Simulation summary

An O atom (bonded to 1 Ga and 2 Zn at 1.81 to 1.90 Å) in gallium zinc oxide (amorphous, 1 Ga per 1 Zn) (pristine, quenched model 3) was studied in LAK on r²SCAN geometries (remark: such values missed their lab check; a learned potential made the glass), where its ¹⁷O quadrupole coupling constant (C_Q) equals 4.76 MHz. Within LAK on r²SCAN geometries, an O atom (bonded to 2 In and 2 Ga; 3.56 Å from the defect) at interstitial H (charge -1; as H on metal; nearest metals Ga at 1.7 Å, In at 1.9 Å, Ga at 2.8 Å, Ga at 3.0 Å and Ga at 3.0 Å) in amorphous multicomponent oxide with In, Ga and Zn cations in a mole ratio of 2:3:1 (remark: such values missed their lab check; a learned potential made the glass; usually not the lowest form at this charge) is found to have a ¹⁷O quadrupole coupling constant (C_Q) of 3.02 MHz. Within LAK on r²SCAN geometries, an O atom (bonded to 4 In; 2.94 Å from the defect) at interstitial H (charge -1; as a hydroxyl; nearest metals In at 2.6 Å, In at 2.7 Å, In at 2.9 Å, In at 3.2 Å and In at 3.2 Å) in amorphous In₂O₃ (remark: such values missed their lab check; a learned potential made the glass; metals trap two of the electrons, and in HSE06 such forms are almost never as stable as charge +1; includes a lasting rearrangement of the glass) is found to have a ¹⁷O quadrupole coupling constant (C_Q) of 2.34 MHz. An O atom (bonded to 1 In and 2 Zn; 3.25 Å from the defect) at interstitial H (charge -1; as H on metal; nearest metals Ga at 1.8 Å, In at 2.1 Å, Ga at 2.5 Å, Zn at 2.6 Å and Ga at 2.6 Å) in amorphous In-Ga-Zn oxide (In:Ga:Zn = 1:3:2) was studied in r2SCAN (remark: such values missed their lab check; a learned potential made the glass; usually not the lowest form at this charge), where its ¹⁷O quadrupole coupling constant (C_Q) equals 4.67 MHz and its ηQ equals 0.12. An O atom (bonded to 4 Zn; 3.10 Å from the defect) at an O vacancy holding one H (charge -1; as H on metal; the missing O was bonded to 4 Zn; nearest metals Zn at 1.7 Å, Zn at 2.0 Å, Zn at 2.3 Å, Zn at 2.7 Å and Zn at 3.3 Å) in gallium zinc oxide (amorphous, 1 Ga per 2 Zn) was studied in HSE06 on r²SCAN geometries (remark: such values missed their lab check; a learned potential made the glass; it may ionize in a larger cell; metals trap two of the electrons, and in HSE06 such forms are almost never as stable as charge +1; includes a lasting rearrangement of the glass), where its ¹⁷O quadrupole coupling constant (C_Q) equals -2.37 MHz. Within r2SCAN, an O atom (bonded to 4 In; 3.86 Å from the defect) at interstitial H (charge -1; as a hydroxyl; nearest metals In at 2.5 Å, In at 2.6 Å, In at 2.7 Å, Ga at 2.8 Å and Ga at 3.1 Å) in indium gallium oxide (amorphous, 2 In per 1 Ga) (remark: such values missed their lab check; a learned potential made the glass; metals trap two of the electrons, and in HSE06 such forms are almost never as stable as charge +1; includes a lasting rearrangement of the glass) is found to have a ¹⁷O quadrupole coupling constant (C_Q) of 2.54 MHz and a ηQ of 0.55. Within LAK on r²SCAN geometries, an O atom (bonded to 3 Ga at 1.85 to 1.89 Å) (the 3rd highest in coupling of 4 such) in gallium zinc oxide (amorphous, 5 Ga per 1 Zn) (pristine, quenched model 8) (remark: such values missed their lab check; a learned potential made the glass) is found to have a ¹⁷O quadrupole coupling constant (C_Q) of 5.44 MHz. Within HSE06 on r²SCAN geometries, an O atom (bonded to 3 In; 3.63 Å from the defect) at an O vacancy (charge +2; the missing O was bonded to 3 In and 1 Zn; nearest metals Zn at 1.8 Å, In at 2.5 Å, In at 2.7 Å, In at 2.7 Å and Zn at 3.0 Å) in indium zinc oxide (amorphous, 1 In per 1 Zn) (remark: such values missed their lab check; a learned potential made the glass; includes a lasting rearrangement of the glass) is found to have a ¹⁷O quadrupole coupling constant (C_Q) of 6.15 MHz. An O atom (bonded to 1 In, 1 Ga and 2 Zn at 1.94 to 2.15 Å) in amorphous multicomponent oxide with In, Ga and Zn cations in a mole ratio of 2:1:2 (pristine, quenched model 7) was studied in r²SCAN with semicore states (remark: such values missed their lab check; a learned potential made the glass), where its ¹⁷O quadrupole coupling constant (C_Q) equals 3.25 MHz. Within r²SCAN with semicore states, an O atom (bonded to 3 In and 1 Ga at 1.97 to 2.40 Å) in indium gallium oxide (amorphous, 1 In per 1 Ga) (pristine, quenched model 8) (remark: such values missed their lab check; a learned potential made the glass) is found to have a ¹⁷O quadrupole coupling constant (C_Q) of 4.32 MHz. Within r²SCAN with semicore states, an O atom (bonded to 1 Ga and 3 Zn at 1.88 to 2.00 Å) in amorphous multicomponent oxide with In, Ga and Zn cations in a mole ratio of 1:3:6 (pristine, quenched model 5) (remark: such values missed their lab check; a learned potential made the glass) is found to have a ¹⁷O quadrupole coupling constant (C_Q) of -2.92 MHz. Within r2SCAN, an O atom (of a hydroxyl; neighbours Ga at 1.94 Å (which has 4 O), In at 2.20 Å (3 O), In at 2.32 Å (6 O); H at 1.019 Å; 1.02 Å from the defect) at interstitial H (charge -1; as a hydroxyl; nearest metals Ga at 2.5 Å, Ga at 2.5 Å, In at 2.6 Å, In at 2.7 Å and In at 2.8 Å) in amorphous multicomponent oxide with In, Ga and Zn cations in a mole ratio of 4:1:1 (remark: such values missed their lab check; a learned potential made the glass; the structure isn't a minimum in HSE06; metals trap two of the electrons, and in HSE06 such forms are almost never as stable as charge +1; the sign means little, as η is near 1) is found to have a ¹⁷O quadrupole coupling constant (C_Q) of -3.89 MHz and a ηQ of 0.96. An O atom (bonded to 3 Ga; 3.93 Å from the defect) at an O vacancy (charge 0; the missing O was bonded to 2 Ga; nearest metals Ga at 1.4 Å, Ga at 1.6 Å, Ga at 2.7 Å, Ga at 3.6 Å and Ga at 3.6 Å) in amorphous Ga₂O₃ was studied in r2SCAN (remark: such values missed their lab check; a learned potential made the glass), where its ¹⁷O quadrupole coupling constant (C_Q) equals 5.19 MHz and its ηQ equals 0.11. Within r2SCAN, an O atom (bonded to 3 In; 2.22 Å from the defect) at interstitial H (charge -1; as a hydroxyl; nearest metals Zn at 2.5 Å, In at 2.6 Å, In at 2.7 Å, In at 2.7 Å and In at 2.7 Å) in amorphous InGaZnO4 (cooled at 3 K/ps) (remark: such values missed their lab check; a learned potential made the glass; metals trap two of the electrons, and in HSE06 such forms are almost never as stable as charge +1; includes a lasting rearrangement of the glass) is found to have a ¹⁷O quadrupole coupling constant (C_Q) of 5.04 MHz and a ηQ of 0.54. An O atom (bonded to 2 Ga and 1 Zn; 3.75 Å from the defect) at interstitial H (charge -1; as a hydroxyl; nearest metals Ga at 2.4 Å, Zn at 2.4 Å, Ga at 2.5 Å, Ga at 2.5 Å and In at 2.8 Å) in amorphous multicomponent oxide with In, Ga and Zn cations in a mole ratio of 1:4:1 was studied in HSE06 on r²SCAN geometries (remark: such values missed their lab check; a learned potential made the glass; metals trap two of the electrons, and in HSE06 such forms are almost never as stable as charge +1), where its ¹⁷O quadrupole coupling constant (C_Q) equals 5.31 MHz. Within HSE06 on r²SCAN geometries, an O atom (bonded to 3 In and 1 Zn; 3.54 Å from the defect) at an O vacancy (charge 0; the missing O was bonded to 2 In, 1 Ga and 1 Zn; nearest metals Ga at 2.2 Å, Zn at 2.2 Å, In at 2.3 Å, In at 2.6 Å and In at 3.0 Å) in amorphous multicomponent oxide with In, Ga and Zn cations in a mole ratio of 2:1:1 (remark: such values missed their lab check; a learned potential made the glass; includes a lasting rearrangement of the glass) is found to have a ¹⁷O quadrupole coupling constant (C_Q) of 2.01 MHz.